Within PET-OMat-S (machine-learned potential), Ru2RhAl (#123) is found to have a bulk modulus of 229 GPa.